Task: estimate the LAK on r2SCAN geometries result for Fd-3m diamond containing 5.5×10²¹ cm⁻³ of substitutional In (3.12% of all C sites) (non-SOC calculation, ordered array of neutral impurities, host at its undoped r2SCAN lattice constants) (remark: not checked against measurements; its carriers are neither clearly free nor bound; the valence band edge is ill-defined).
Answer: theoretical second in-gap impurity band from the bottom, centroid E − E_VBM 0.89 eV, theoretical bottom of the second-lowest impurity band in the gap above the valence band edge 0.45 eV, theoretical top of the second-lowest impurity band in the gap above the valence band edge 1.60 eV, occupation of the second in-gap impurity band counted up from the lowest 76 %, In character of the second-lowest impurity band in the band gap 26 % and share on In's neighbours of the second-lowest impurity band in the gap 37 %

Task: estimate the HSE06 on r2SCAN geometries result for magnesium-doped 4H-SiC (P6_3mc) containing 3.0×10²¹ cm⁻³ of substitutional Mg_C (6.25% of that sublattice) (periodic array of neutral dopants, site beside 4 Si (quasi-cubic), at the undoped r2SCAN lattice, site symmetry 1, no spin-orbit coupling) (remark: not checked against measurements; the structure may be peculiar to so small a cell; another form is close in energy, and other methods may prefer it).
Answer: theoretical second in-gap impurity band from the bottom, centroid E − E_VBM 2.54 eV, theoretical bottom of the second-lowest impurity band in the gap above the valence band edge 2.39 eV, theoretical top of the second-lowest impurity band in the gap above the valence band edge 2.71 eV, occupation of the second in-gap impurity band counted up from the lowest 100 %, Mg character of the second-lowest impurity band in the band gap 6 % and share on Mg's neighbours of the second-lowest impurity band in the gap 43 %